First-principles data

| compound | case | method | remark | result |
|---|---|---|---|---|
| β-Si3N4(0001) with surface densities of 6.0 nm⁻² for NH2 and 6.0 nm⁻² for NH | band of the antisymmetric Si-C stretch of CH3 bonded to Si (mixed with the rock of CH3 bonded to Si; skeletal bend at Si bonded to two C and two N; the higher in wavenumber of 2 such; one mode per cell) at the reacting site after the step N-H* + SiMe2(NMe2)2 → N-SiMe2(NMe2)* + HNMe2, simulation cell of 1.5 nm² | rev-vdW-DF2 | the product may have lower forms | mean bond length ⟨r⟩ of the stretching bonds 1.882 Å |
| (101) surface of α-cristobalite SiO2 with 4.9 Q³ silanols/nm² | band of the Hf-O stretch of OH bonded to Hf (mixed with the Hf-O stretch of O bonded to Hf and Si; the lower in wavenumber of 2 such; one mode per cell) at the reacting site after the step Hf-O-H* + SiH(NMe2)3 → Hf-O-SiH(NMe2)2* + HNMe2 (earlier: HfCl4 binds at O-H and loses Cl as HCl, then H2O replaces the grafted group's Cl with OH, releasing HCl (three times)), simulation cell of 1.6 nm² | PBEsol | the product may have lower forms | mean bond length ⟨r⟩ of the stretching bonds 2.060 Å |
| OH-terminated amorphous InGaZnO4 (6.9 OH nm⁻²) | band of the W-F stretch of F bonded to W (mixed with the bend of OH bonded to Ga and W; the higher in wavenumber of 2 such; one mode per cell) at the reacting site after the step O-H* + WF6 → O-WF5* + HF, simulation cell of 1.2 nm² | PBEsol | one small patch, and a learned potential made the glass; the product may have lower forms | mean bond length ⟨r⟩ of the stretching bonds 1.868 Å |
| clean (-111) facet of m-ZrO2 | band of the antisymmetric C-H stretch of CH3 bonded to Si (6 modes per cell) at the reacting site after the step SiMe3(NMe2) → SiMe3* + NMe2*, simulation cell of 1.3 nm² | rev-vdW-DF2 | the product may have lower forms | mean bond length ⟨r⟩ of the stretching bonds 1.103 Å |
| bare Mo(110) surface | band of the symmetric Mo-C stretch of C bonded to three Mo and O (one mode per cell) at the reacting site after the step W(CO)6 → W(CO)5* + CO*, simulation cell of 1.1 nm² | PBEsol | the product may have lower forms | mean bond length ⟨r⟩ of the stretching bonds 2.092 Å |
| Si(100)-(2×1), with one H on each dimer atom | band of the antisymmetric C-H stretch of CH3 bonded to O (4 modes per cell) at the reacting site after the step Si-H* + SiPh(OMe)3 → Si-SiPh(OMe)2* + MeOH, 1.2 nm² cell | r2SCAN+rVV10 | the product may have lower forms | mean bond length ⟨r⟩ of the stretching bonds 1.094 Å; longitudinal Cartesian force constant between the bonded atoms 29.5 eV/Å² |
| hydroxylated monoclinic HfO2(-111), with 2.3 terminal OH and 2.3 bridging OH per nm² | band of the O-H stretch of hydrogen-bonded OH bonded to two Hf (the 3rd highest in wavenumber of 3 such; one mode per cell) at the reacting site after the step O-H* + TiCl4 → O-TiCl3* + HCl, 1.3 nm² cell | r2SCAN+rVV10 | the product may have lower forms | mean bond length ⟨r⟩ of the stretching bonds 0.999 Å; longitudinal Cartesian force constant between the bonded atoms 33.1 eV/Å²; H···O hydrogen bond distance 1.71 Å |
| Ru(0001)-(2×2)-O (hcp hollow, 1/4 ML) | band of the C-H stretch of CH3 bonded to three Ru (the higher in wavenumber of 2 such; one mode per cell) at the reacting site after the step AlMe3 → AlMe2* + Me*, simulation cell of 1.0 nm² | PBEsol | the product may have lower forms | mean bond length ⟨r⟩ of the stretching bonds 1.111 Å |